Simulation summary

Compound & Symmetry & Case & Theory & Quadrupole coupling eQVzz/h of ²⁷Al [MHz] & Net spin on the atom (in its Voronoi cell) [electrons] \\
\hline
AlN & - & nearest-neighbor Hf$_{Al}$–V$_{N}$ pair, charge -1, spin 1/2, about C1 symmetry, nucleus: Al with 4 N at 1.87 to 1.90 Å, 5.3 Å from the atom with the most spin & PBEsol on HSE06 geometries & -2.31 & 0.011 \\
θ-Al$_2$O$_3$ & #12 & nearest-neighbor V$_{O}$–V$_{O}$ pair, charge -1, spin 1/2, on the O site with 3 Al at a mean 1.83 Å and the O site with 3 Al at a mean 1.79 Å, about C1 symmetry, nucleus: Al with 3 O at 1.80 to 1.91 Å, 2.97 Å from the atom with the most spin & DD-PBE0 on HSE06 geometries & -9.81 & 0.117 \\